N12 run on Ta3Nb5P8 (Amm2), Mo substituting for Nb (site 3 of 4), 1 in 10 finished: substitution energy = 0.68 eV